Calculations on Li2ZnPdF8 in No. 65 with r²SCAN + spin-orbit coupling yield a valence spin splitting of 0.00 meV, a valence spin splitting coefficient α of 0.00 eV Å, a conduction spin splitting of 0.00 meV and a conduction spin splitting coefficient α of 0.00 eV Å.

With r²SCAN + spin-orbit coupling, we obtain for La4NiO8 in No. 65 a valence spin splitting of 0.00 meV, a valence spin splitting coefficient α of 0.00 eV Å, a conduction spin splitting of 0.00 meV and a conduction spin splitting coefficient α of 0.00 eV Å.